DFT results

| Compound | Symmetry | Case | Functional | Remark | Result |
|---|---|---|---|---|---|
| monoclinic B2MgO6Sr2 | C2/m | Ge_B center, 25% Ge-doped | r2SCAN | - | net spin magnetization integrated over the cell 1 Bohr magnetons; largest local magnetic moment (spin contribution) 0.292 Bohr magnetons |
| SiGe15 | P3m1 | neutral Ge vacancy (site 9 of 15), 48-atom cell | LDA | doubtful | net spin magnetization integrated over the cell 0.166 Bohr magnetons; largest local magnetic moment (spin contribution) 0.035 Bohr magnetons |
| 1T-SSeSn | - | P_Se center, biaxial ε∥ = +0.75% on (0001), 16.7% P | PBEsol | doubtful | net spin magnetization integrated over the cell 0.002 Bohr magnetons; largest local magnetic moment (spin contribution) 0.000 Bohr magnetons |
| ordered InSe0.5S0.5 | - | In_Se^0 center in a sheet, cell size N_atoms = 36 | PBE | doubtful | net spin magnetization integrated over the cell 0.499 Bohr magnetons; largest local magnetic moment (spin contribution) 0.034 Bohr magnetons |
| tetragonal InP | I-4m2 | Pb_In center, -0.5% biaxial strain in the (001) plane, 1/16 doping | PBE0 | doubtful | net spin magnetization integrated over the cell 1 Bohr magnetons |
| triclinic I2Pt | P-1 | Au_Pt center, 1 of 12 replaced | PBEsol | doubtful | net spin magnetization integrated over the cell 0.316 Bohr magnetons; largest local magnetic moment (spin contribution) 0.057 Bohr magnetons |
| monoclinic LiScTe4 | P21/c | Bi_Te center (next to 1 Li, 2 Sc and 1 Te), 1 of 16 replaced | LDA | doubtful | net spin magnetization integrated over the cell 0.001 Bohr magnetons; largest local magnetic moment (spin contribution) 0.000 Bohr magnetons |
| InAlS3 | R32 | Ge substituting for In, 1 in 6 | PBE | doubtful | net spin magnetization integrated over the cell 0.247 Bohr magnetons; largest local magnetic moment (spin contribution) 0.046 Bohr magnetons |
| Sr2PbO4-type Cd2O4Sn | - | V_Cd^0 center, cell size N_atoms = 28 | PBE | - | net spin magnetization integrated over the cell 2 Bohr magnetons; largest local magnetic moment (spin contribution) 0.256 Bohr magnetons |
| rhombohedral C5GeSi6 | R3 | V_Si^0 center (site 1 of 4), cell size N_atoms = 24 | rSCAN | doubtful: the moment doesn't fit the electron count, so bands are partly filled on this k-mesh | net spin magnetization integrated over the cell 1.723 Bohr magnetons; largest local magnetic moment (spin contribution) 0.163 Bohr magnetons |
| trigonal Co3Cu3S4Se2 | P3m1 | Cl_Se center (3-fold site), 16.7% Cl-doped | WC | doubtful | net spin magnetization integrated over the cell 4.619 Bohr magnetons |
| Rb3Cl2Br | P-6m2 | Se substituting for Br, 1 in 4 | LDA | - | net spin magnetization integrated over the cell 1 Bohr magnetons; largest local magnetic moment (spin contribution) 0.880 Bohr magnetons |
| stannite-type Cu2HgSiTe4 | - | Sb_Hg center, 1 of 4 replaced | r2SCAN | doubtful | net spin magnetization integrated over the cell 0.478 Bohr magnetons; largest local magnetic moment (spin contribution) 0.134 Bohr magnetons |
| trigonal HfS2Se2Zr | P-3m1 | As_S center, 1 of 8 replaced | HSEsol | doubtful | net spin magnetization integrated over the cell 0.500 Bohr magnetons; largest local magnetic moment (spin contribution) 0.131 Bohr magnetons |
| rhombohedral ordered AlP0.4As0.6 | R3m | V_As^0 center (site 3 of 3), cell size N_atoms = 40 | PBEsol | doubtful: the moment doesn't fit the electron count, so bands are partly filled on this k-mesh | net spin magnetization integrated over the cell 0.778 Bohr magnetons; largest local magnetic moment (spin contribution) 0.050 Bohr magnetons |
| monoclinic AlAs3Ga2 | Cm | V_Ga^0 center, cell size N_atoms = 36 | LDA | doubtful | net spin magnetization integrated over the cell 0.000 Bohr magnetons; largest local magnetic moment (spin contribution) 0.000 Bohr magnetons |
| monoclinic SZn | Cm | V_Zn^0 center (site 1 of 5), cell size N_atoms = 30 | PBE | doubtful | net spin magnetization integrated over the cell 0.140 Bohr magnetons; largest local magnetic moment (spin contribution) 0.029 Bohr magnetons |
| SrCdF4 | R-3m | Ag substituting for Sr, 1 in 4 | r2SCAN | - | net spin magnetization integrated over the cell 1 Bohr magnetons; largest local magnetic moment (spin contribution) 0.603 Bohr magnetons |
| BiSb3Te6 | - | neutral Sb-on-Te antisite (site 4 of 6) in a sheet, 20-atom cell | PBE+D3 | doubtful | net spin magnetization integrated over the cell 0.292 Bohr magnetons; largest local magnetic moment (spin contribution) 0.086 Bohr magnetons |
| ReO3-type O3W | - | H_i^0 center, cell size N_atoms = 32 | PBE | - | net spin magnetization integrated over the cell 0.990 Bohr magnetons; largest local magnetic moment (spin contribution) 0.769 Bohr magnetons |
| Sc2O3 | R-3c | N substituting for O, 1 in 24 | r2SCAN | - | net spin magnetization integrated over the cell 1 Bohr magnetons; largest local magnetic moment (spin contribution) 0.658 Bohr magnetons |
| monoclinic GeN4Si2 | P21/m | C_N center (site 4 of 4), 1 of 16 replaced | LDA | doubtful | net spin magnetization integrated over the cell 0.499 Bohr magnetons; largest local magnetic moment (spin contribution) 0.173 Bohr magnetons |
| Na2PtO2 | Immm | neutral Na vacancy, under -1.2% of biaxial strain in the (001) plane, 35-atom cell | PBE | - | net spin magnetization integrated over the cell 0.999 Bohr magnetons; largest local magnetic moment (spin contribution) 0.091 Bohr magnetons |
| monoclinic NbO5Ta | P2/m | N_O center (site 2 of 6), 1 of 20 replaced | r2SCAN | - | net spin magnetization integrated over the cell 1 Bohr magnetons; largest local magnetic moment (spin contribution) 0.617 Bohr magnetons |
| CuPt-ordered GaP0.5As0.5 | - | Si_Ga center (next to 1 As and 3 P), 25% Si-doped | PBEsol | doubtful | net spin magnetization integrated over the cell 0.119 Bohr magnetons; largest local magnetic moment (spin contribution) 0.019 Bohr magnetons |
| monoclinic O2Si | C2 | N_O center (site 4 of 5), 1 of 16 replaced | PBE | - | net spin magnetization integrated over the cell 1 Bohr magnetons |
| monoclinic ordered Si0.5Ge0.375Sn0.125 | Pm | Si_i^0 center, 32-atom supercell, +0.75% in-plane biaxial strain, (100)-oriented in the ordered crystal's frame | r2SCAN | doubtful | net spin magnetization integrated over the cell 0.370 Bohr magnetons; largest local magnetic moment (spin contribution) 0.047 Bohr magnetons |
| AlN | F-43m | Zn substituting for Al, 12.5% Zn | r2SCAN | - | net spin magnetization integrated over the cell 1 Bohr magnetons; largest local magnetic moment (spin contribution) 0.101 Bohr magnetons |
| monoclinic CrKO2 | C2/m | H_i^0 center, cell size N_atoms = 32 | PBE | - | net spin magnetization integrated over the cell 1 Bohr magnetons; largest local magnetic moment (spin contribution) 2.544 Bohr magnetons |
| MnCl2 | Ccce | Cu substituting for Mn, 1 in 8 | PW91 | - | net spin magnetization integrated over the cell 4 Bohr magnetons; largest local magnetic moment (spin contribution) 4.351 Bohr magnetons |
| Ge3Si3N8 | P31c | neutral N vacancy (next to 3 Si), 28-atom cell | PBE | doubtful | net spin magnetization integrated over the cell 1 Bohr magnetons |
| tetragonal GeO8Zr3 | I-42m | vanadium replacing Zr (4-fold site), 16.7% V-doped | PBE | - | net spin magnetization integrated over the cell 1 Bohr magnetons |